ScTiB4 in P6/mmm, temperature: 1600 | PET-MAD, by classical dynamics at 300 K | linear CTE at 300 K (MD, universal potential) 11.9 ×10⁻⁶ K⁻¹